Simulation summary

| Crystal | Space group | Case | Theory | Remark | Result |
|---|---|---|---|---|---|
| orthorhombic La2SeSO2 | Cmc21 | - | r2SCAN | doubtful: it includes the strain energy of another functional's geometry | formation energy -2.91 eV/atom |
| monoclinic InAl3As3Bi | Cm | - | r2SCAN | - | volume 26.4 Å³/atom |
| monoclinic InGaSe3 | C2/m | Hg at the Ga position, site fraction 1/6 | OFR2 | doubtful: the moment doesn't fit the electron count, so bands are partly filled on this k-mesh | net spin moment of the cell 0.549 μB; largest spin moment on one atom 0.101 μB |
| tetragonal BaYIn2 | P4/mmm | (1 1 0) surface plane, 11.0 Å thick | PBEsol | - | work function 3.07 eV |
| monoclinic YGaCO | C2/m | - | PBEsol | doubtful | mean electron effective mass 0.53 m_e |
| orthorhombic InGa4PAs4 | Imm2 | (1 0 0) surface plane, 8.1 Å thick | TASK | - | ionization energy 5.11 eV |
| Zr3InN2 | P63/mmc | neutral Zr vacancy (3-fold site), 36-atom cell, from the pure elements | r2SCAN | - | formation energy 2.52 eV |
| trigonal TiMn2O6 | P-31m | (10-10) surface plane, 4.1 Å thick | HSE06 | not the ground state | ionization energy 6.55 eV |